crystal & space group & system & theory & remark & proportion of the vibrational mode's kinetic energy localised on the chlorine of the defect & largest single-atom fractional contribution to the mode kinetic energy among the 3 W neighbors 2.43 Å away from the Cl of the defect & squared amplitude of the normalized mass-weighted eigenvector on a W atom 2.43 Å from the defect Cl, 2nd largest of 3 such values & fraction of the mode's kinetic energy on a W atom 2.43 Å from the defect's Cl atom (3rd largest fraction among 3 such atoms) & inclination to the c axis of the motion of the chlorine atom in the defect [°] \\
\hline
2H-WSe2 & P6_3/mmc & substitutional Cl impurity at the Se site complexed with a Se vacancy defect, 2H polytype, at the measured lattice, charge +1, C3v symmetry, local vibrational mode: the only one & r²SCAN & may lie within the host's longitudinal optical band & 0.56 & 0.06 & 0.06 & 0.06 & 0 \\